unsupported 8-cation-layer (001) slab cleaved from ferroelectric o-Hf0.5Zr0.5O2 (Pca21), 2 H2O adsorbed per side and 1 H⁺ moved to the negative side from the positive side for every 26 Å², alternately stacked Hf and Zr planes, polar direction parallel to c by r2SCAN+rVV10 (remark: not checked against measurements; sensitive to the arrangement of H; the k-mesh can miss a band edge) => EA (bulk band edge, positive polar face) 1.52 eV, electron affinity χ of the negatively poled surface, referenced to the bulk conduction band minimum 0.81 eV
a free-standing (100) film of 6 cation layers cut from monoclinic (P21/c) HfO2, with 1 H2O taken up on each face per 27 Å² cell by one-shot HSE06 on r2SCAN+rVV10 orbitals and geometries (remark: not checked against measurements; sensitive to the arrangement of H; the k-mesh can miss a band edge) => electron affinity (EA) based on the bulk conduction band edge, averaged over the top and bottom surfaces 1.91 eV
a free-standing (100) film of 8 cation layers cut from anatase (I41/amd) TiO2, 2×1 cell, with 7 HF taken up on each face per 72 Å² cell by one-shot HSE06 on r2SCAN+rVV10 orbitals and geometries (remark: not checked against measurements; some molecules are loosely bound and turn easily; sensitive to the arrangement of H; one-shot gaps come out too wide in this compound; the k-mesh can miss a band edge) => electron affinity χ (two-surface average) 4.89 eV, theoretical energy band gap (counting any surface states) 4.28 eV
unsupported 8-cation-layer (101) slab cleaved from ferroelectric o-ZrO2 (Pca21), polarization along the c axis, (1×2) surface cell, 1 O²⁻ added to the positive side and 1 removed from the negative side per 74 Å² by r2SCAN+rVV10 (remark: not checked against measurements; the k-mesh can miss a band edge) => EA (bulk band edge, positive polar face) 2.45 eV, electron affinity χ of the negatively poled surface, referenced to the bulk conduction band minimum 2.05 eV
a free-standing (10-10) film of 6 cation layers cut from α (corundum, R-3c) Ga2O3, indexed on a 5.0 × 5.0 × 13.4 Å cell, bare by r2SCAN+rVV10 (remark: not checked against measurements; the k-mesh can miss a band edge) => electron affinity (EA) based on the bulk conduction band edge, averaged over the top and bottom surfaces 4.45 eV
2-cation-layer free-standing (100) slab of C2/m θ-Al2O3, indices in the a, b, c = 11.8, 2.9, 5.6 Å setting, adsorbate-free by one-shot HSE06 on r2SCAN+rVV10 orbitals and geometries (remark: not checked against measurements; the k-mesh can miss a band edge) => electron affinity (EA) based on the bulk conduction band edge, averaged over the top and bottom surfaces 1.38 eV
free-standing rutile (P42/mnm) SnO2(100) slab with 6 cation layers, 2×1 periodicity, 2 × (oxygen exchanged for NH) on each of the two faces per 30 Å² cell by r2SCAN+rVV10 (remark: not checked against measurements; sensitive to the arrangement of H; the k-mesh can miss a band edge) => electron affinity (EA) from the bulk conduction band minimum, higher-vacuum-level face 5.43 eV, χ (bulk CBM, lower-E_vac side) 4.38 eV
a free-standing (101) film of 6 cation layers cut from rutile (P42/mnm) GeO2, at -2% biaxial strain, bare by r2SCAN+rVV10 (remark: not checked against measurements; the k-mesh can miss a band edge) => electron affinity (EA) based on the bulk conduction band edge, averaged over the top and bottom surfaces 5.31 eV